DFT results

harmonic transition-state theory on r2SCAN+rVV10//rev-vdW-DF2 gives the reaction Al(hfac)Cl2* → AlCl2* + hfac* on Al-terminated θ-CuAl2(001) (hfac: hexafluoroacetylacetonate) (remark: the same calculation in rev-vdW-DF2 missed its lab check on barriers; the surface itself rearranges; DFT didn't follow the whole path) a common logarithm of the rate constant of the back reaction in s⁻¹ per site, at 300 °C and unit coverages of 5.6.
HSE06 (relaxed in HSE06) predicts that the N_O defect in a-In-Ga-Zn-O with a cation ratio of In:Ga:Zn = 10:1:1 (O site, first-shell In at 2.11, 2.18, 2.20 and 2.44 Å in the undefected cell) (remark: a learned potential made the glass; not checked against measurements, and a related check on crystals missed; one site in one model) has an E_CBM - E(+1/0) of -0.11 eV, an E_CBM - E(0/−1) of 0.44 eV, an E(+1/−1) - E_VBM of 1.86 eV, an E(+1/0) - E_VBM of 2.13 eV and an E(0/−1) - E_VBM of 1.58 eV.
rev-vdW-DF2 gives HF on the clean Ti-terminated TiN(111) surface (coverage 1.08 per nm², reacted: split into F (on Ti) and H (on Ti), 1 F-H bond opened) (remark: the same calculation in r2SCAN+rVV10 missed its lab check; other products may be lower) a reaction energy for chemisorption from the gas, with reaction at the surface (negative = exothermic) of -4.01 eV.
rev-vdW-DF2 with HSE06 band edges predicts that iron replacing silicon in β-Si₃N₄ in P6₃/m (μi = μi(pure element) for every species) (remark: not checked against measurements) has a formation energy with the Fermi level at midgap of 3.72 eV and a ground-state defect charge for EF − EV = Eg/2 of -1 e.
LDA gives a 4-layer stack of WSe2 in AbA BcB CbC AcA stacking (sites lettered from the bottom, anions in capitals) (remark: not checked against measurements) an interlayer distance between the facing atomic planes of layers 1 and 2 from the bottom of 3.082 angstrom, an interlayer distance between the facing atomic planes of layers 2 and 3 from the bottom of 3.070 angstrom and an interlayer distance between the facing atomic planes of layers 3 and 4 from the bottom of 3.082 angstrom.
HSE06 gives the polar Pca2₁ phase of HfO₂ with 3.12 cat.% Al and 3.12 cat.% Ta (zero external stress, random alloy modelled by one Hf₃₀AlTaO₆₄ SQS) a mean static dielectric constant at fixed strain of 21.5, a clamped static relative permittivity along a (long axis) of 18.6, a strain-clamped static dielectric constant εbb of 23.4 and a polar-axis (c) static dielectric constant, strain-clamped of 22.6.
r2SCAN gives aluminum impurity atoms dissolved in TiB₂ in P6/mmm (element-rich limits at μi = μi(pure element) or where a vacancy formation energy reaches zero, other compounds neglected) (remark: not checked against measurements; may not be converged with the cell's size; this route is in doubt) an equilibrium Ea for interstitial diffusion from the ground-state site, Ti-rich of 9.00 eV and an equilibrium Ea for interstitial diffusion from the ground-state site, B-rich of 11.94 eV.
rev-vdW-DF2 gives an ordered monolayer of the thiol C8H18S (R-SH → RS* + ½ H2, R = octyl) on bare Pt(111) (4.28 molecules per nm², 2 per cell) (remark: this kind of calculation missed its lab check; such changes were mostly too negative) a work function shift ΔΦ on coating of -2.24 eV.
r2SCAN gives a Zn atom (bonded to 4 O; 2.35 Å from the defect) at interstitial H (charge -1; as a hydroxyl; nearest metals Ga at 2.3 Å, Zn at 2.4 Å, Zn at 2.7 Å, Ga at 2.8 Å and In at 2.9 Å) in amorphous InGaZnO4 of low density (5.53 g/cm³) (remark: such values missed their lab check; a learned potential made the glass; metals trap two of the electrons, and in HSE06 such forms are almost never as stable as charge +1) a C_Q (e²qQ/h) of ⁶⁷Zn of -11.3 MHz and a η (EFG) of 0.80.
r2SCAN + Landauer transport gives the [010]-tilt symmetric (1 0 11) grain boundary in WSi₂ (C11b structure) (remark: this method missed its lab check on pure metals' clean boundaries; sensitive to the cell, as the crystal has few channels; may not be converged) a Sharvin-corrected specific resistance of 9.60 fΩ m², a ⟨R⟩, average electron reflection probability of 58.1 % and an area-normalised Landauer conductance, G/A of 0.06051 ×10¹⁵ S/m².
PBE0-D3(BJ)//ωB97X-D3(BJ) gives the reaction Sc(NCO)₃(g) + e⁻ → Sc(NCO)₂(g) + NCO⁺(g) + 2e⁻ (remark: not checked against measurements) a thermochemical reaction threshold ΔE(0 K) of 16.93 eV.
ωB97M-V//ωB97X-D3(BJ) predicts that the gas-phase dissociation AsCl2(OEt)⁺ → AsCl2 + OEt⁺ (rearranged) (remark: not checked against measurements; the ion is at best metastable) has a ΔE_diss(0 K) of -0.46 eV.
HSE06 gives vacancy-compensated Tm-doped ZrO₂ (monoclinic, P21/c) with 18.8% Tm on cation sites and 4.69% vacancies on O sites (zero external stress, random alloy modelled by one Zr₂₆Tm₆O₆₁ SQS) (remark: the monoclinic phase is strongly distorted) a mean static dielectric constant at fixed strain of 19.5, a smallest principal value of εr^S (static) of 17.4, a middle principal static relative permittivity at fixed strain of 20.0 and a highest principal static k value at fixed strain of 21.2.
LDA gives O-deficient monoclinic HfO₂ (P21/c) with 1.56% of O sites vacant and uncompensated (sharing the in-plane lattice of the polar phase's (001) film at 0% biaxial strain, in the orientation where its own energy is lowest, Hf₃₂O₆₃ computational cell) (remark: not checked against measurements) a mean static dielectric constant at fixed strain of 17.6, a static ε^S33 in the film frame, long axis along the normal and twofold axis in the plane of 14.5, a mean electronic dielectric constant of 5.19, a smallest principal value of εr^S (static) of 14.2, a middle principal static relative permittivity at fixed strain of 18.6 and a highest principal static k value at fixed strain of 19.9.
LAK gives Cl at O's lattice site in an m-HfO₂(001) stack between Ti₃AlC(001) electrodes (within the monoclinic HfO₂ layer, d = 8.8 Å from the electrode's outermost plane, interface 1, 3 Hf neighbours, 7.5×10¹³ cm^-2) (remark: one site in one model; far spins add noise; not checked against measurements) a formation energy with the electron reservoir at the electrode Fermi level and Cl₂ and O₂ molecules as the atomic reservoirs of 5.68 eV.
harmonic transition-state theory on r2SCAN+rVV10//rev-vdW-DF2 predicts that the reaction AlBr* → Al* + Br* on Mo(110) (remark: the same calculation in rev-vdW-DF2 missed its lab check on barriers; an earlier saddle may be higher; the saddle is mainly another motion than the bond's breaking) has a log10 k_fwd (s⁻¹) at 200 °C of 11.1, a log10 k_fwd (s⁻¹) at 300 °C of 11.3, a log10 k_fwd (s⁻¹) at 400 °C of 11.4, a common logarithm of the rate constant of the back reaction in s⁻¹ per site, at 300 °C and unit coverages of 7.0 and a log10 of the reactive sticking probability at 300 °C of 0.0.